## Ru(EtCp)2 adsorbed on hydroxylated wurtzite ZnO(10-10), with 3.0 terminal OH, 3.0 bridging OH and 3.0 H2O per nm², not dissociated, surface concentration 0.75E14 cm-2
r2SCAN+rVV10 results
deformation energy of the surface: 0.04 eV
deformation energy of the adsorbate: 0.08 eV
interaction energy of the deformed adsorbate and surface: -1.07 eV
nonlocal dispersion term of the adsorption energy: -0.67 eV

## (CH3)3CN/Mo5Si3(110) adlayer system with Si termination, A = 1.68 nm²
rev-vdW-DF2 results
remark: not checked against measurements
mean formation energy per adsorbate (4.2 per nm², against CH4(g), NH3(g) and H2(g)): 2.19 eV

## dimer-to-monomer reaction (GaBr3)2 → GaBr3 + GaBr3 in the vapor phase
ωB97M-V//ωB97X-D3(BJ) results
remark: not checked against measurements
bond dissociation energy at 0 K: 0.90 eV

## an interstitial H2 molecule in amorphous In-Ga-Zn oxide (In:Ga:Zn = 1:3:6), mean over sites beside voids, Fermi level at the conduction band minimum, against H2 gas
DFT (r2SCAN) results
remark: a learned potential made the glass; not checked against measurements
formation energy (charge 0, where H2 stays whole): 0.04 eV

## pristine α-Al2O3(0001), C atom (in C2H7OSi; bonded to 3 H and Si; one of 2 alike) of reacted SiMe3(OH) (split into C2H7OSi (on Al and O) and CH3 (on Al)), surface coverage 0.73 nm⁻²
HSE06 ΔSCF on r2SCAN+rVV10 geometries results
remark: its lab check passed, but had no case like this; other products may be lower
core-level C 1s binding energy (from the vacuum level of the adsorbate-free surface, calibrated to one measured line): 289.51 eV

## wurtzite GaN with Zn on 8.33% of the cation sites and Nb on 4.17% of the cation sites, stress-free, one quasi-random Ga42Zn4Nb2N48 cell
hybrid DFT (HSE06) results
remark: not checked against measurements
longitudinal sound speed along c at open circuit: 7.83 km/s

## monoclinic ZrO2 [#14], substitutional Ru on the Zr site, net spin moment: 0 μB for charge -2, 1 μB for charge -3
DD-r2SCAN results
remark: a lower electronic state was found; one charge is never the lowest (negative U); one vibration describes it poorly; such values missed their lab check
Huang Rhys factor (charge -2, from the geometry of charge -3): 84
effective phonon energy (charge -2, along the -2/-3 configuration coordinate): 27 meV
effective phonon energy (charge -3, along the -2/-3 configuration coordinate): 24 meV

## clean Cu(111) surface, O atom (bonded to H and C) of intact adsorbed CF3COOH, surface coverage 1.14 nm⁻²
r2SCAN ΔSCF on r2SCAN+rVV10 geometries results
remark: not checked against measurements
core-level O 1s binding-energy shift (relative to O bonded to H and C in gaseous CF3COOH, after adding the adsorbate-free surface's work function): -2.84 eV
initial-state part of the O 1s shift (relative to O bonded to H and C in gaseous CF3COOH, after adding the adsorbate-free surface's work function): 0.41 eV
final-state (screening) part of the O 1s shift (relative to O bonded to H and C in gaseous CF3COOH, after adding the adsorbate-free surface's work function): -3.25 eV

## clean Ru(0001), reaction NH2* → NH* + H* (ligand's decomposition on a metal; following NH3 → NH2* + H), surface supercell of 1.01 nm²
rev-vdW-DF2//r2SCAN+rVV10 results
activation barrier: 0.67 eV
reverse barrier: 1.30 eV

## Ta [Im-3m], Te on Ta's site
r2SCAN + defect scattering theory results
residual resistivity in the dilute limit: 6.72 μΩ cm per at.%

## polar dissociation of an isolated Pd(CO)4 molecule to Pd(CO)3⁻ and CO⁺ by electron impact
ωB97M-V//ωB97X-D3(BJ) results
remark: not checked against measurements
thermochemical threshold energy at 0 K: 13.98 eV

## AlEt3 adsorbed on bare C54-TiSi2(001), not dissociated, surface concentration 0.64E14 cm-2
r2SCAN+rVV10 results
remark: not checked against measurements; the thin slab distorts; counts from the monomer, though the vapour can be largely dimers; the surface is metastable, as it has a lower form
adsorption energy (negative if bound): -2.25 eV

## disordered RuO2/Ru(0001) with 3.8 OH nm⁻², a stand-in for ruthenium's native oxide, reaction O-H* + Ru(tmm)(CO)3 → O-Ru(CO)3(tmm·H)* (Ru(tmm)(CO)3 = tricarbonyl(trimethylenemethane)ruthenium), 10 Pa gas pressure, 1.57 nm² cell
transition-state theory on r2SCAN+rVV10 results
remark: this method missed its lab check on sticking probabilities; a lower path may exist; includes a change of the surface's moments; one patch of a glass that a learned potential made; the adsorbed molecule has a nearly broken bond; the product can fall back, so it assumes a further step that takes 1 s
log10 of the net rate per site in s⁻¹, ignoring competing reactions (150 °C): -0.5
log10 of the net rate per site in s⁻¹, ignoring competing reactions (250 °C): -1.9
log10 of the net rate per site in s⁻¹, ignoring competing reactions (350 °C): -3.8
log10 of the net rate per site in s⁻¹, ignoring competing reactions (450 °C): -5.2

## a-In–Ga–Zn–O with cation ratio In:Ga:Zn = 1:2:1, Ga atom (bonded to 4 O at 1.84 to 1.91 Å), sample 2, generated by quenching, no defect introduced
HSE06 on r2SCAN geometries results
remark: such values missed their lab check; a learned potential made the glass
quadrupole coupling C_Q of ⁷¹Ga: -14.0 MHz

## nitrided SiO2 on the polar faces of 4H-SiC, Si atom (bonded to 2 O at 1.61 to 1.82 Å and 2 N at 1.71 to 1.73 Å; 2.4 Å from the defect's centre; 1.6 Å into the amorphous SiO2 from the interface at the Si face (0001) of 4H-SiC) at an O vacancy (charge +2; 3.0 Å into the amorphous SiO2 from the interface at the Si face (0001) of 4H-SiC) in a stack
r2SCAN ΔSCF on HSE06 geometries results
remark: atoms' shifts narrowly missed their lab check; one small model of the interface; the frozen core made Si's shifts 12% too large in test molecules; includes this model's interface dipole
core-level Si 2p binding-energy shift (relative to the mean line inside the 4H-SiC without the defect): 3.79 eV

## bare CoSi2(111), ending in a Si-Co-Si trilayer, Al atom (in C2H5Al; bonded to C, and to 3 Si and 3 Co of the surface) of reacted AlEt3 (split into C2H5Al (on Co and Si) and 2 × C2H5 (on Si)), coverage 0.91 per nm²
r2SCAN ΔSCF on r2SCAN+rVV10 geometries results
remark: its lab check passed, but had no case like this; its calibration, in a metal, may not carry over; other products may be lower
core-level Al 2p3/2 binding energy (from the Fermi level, calibrated to one measured line): 72.51 eV